DFT results

Within r2SCAN meta-GGA, an In atom (bonded to 6 O; 3.90 Å from the defect) at an O vacancy holding one H (charge -1; as H on metal; the missing O was bonded to 2 In, 1 Ga and 1 Zn; nearest metals In at 1.7 Å, Zn at 2.2 Å, Ga at 2.3 Å, In at 3.1 Å and Ga at 3.4 Å) in amorphous indium gallium zinc oxide with an atomic ratio of In:Ga:Zn = 2:3:1 (remark: not checked against measurements; a learned potential made the glass; it may ionize in a larger cell; metals trap two of the electrons, and in HSE06 such forms are almost never as stable as charge +1; without the cell's charged background, about 0.2 eV higher per unit of positive charge; with the core hole its sign may differ) is found to have a ΔEB(In 1s, initial state) with respect to the pristine-film In average of 0.04 eV and a defect-induced initial-state shift in the In 1s binding energy of the same atom of -0.04 eV.

The Si-N pair (Si_Y–N_O) in cubic yttrium sesquioxide (charge +3, spin 1/2, on the Y site with 6 O at a mean 2.28 Å, about C1 symmetry, nucleus: Y with 6 O at 2.17 to 2.66 Å, 3.48 Å from the atom with the most spin) was studied in HSE06 hybrid DFT (remark: the isotropic part lacks core polarization), where its isotropic hyperfine constant a of yttrium-89 equals -4.21 MHz and its axial component b of the ⁸⁹Y hyperfine tensor (where A∥ = a + 2b) equals -0.81 MHz.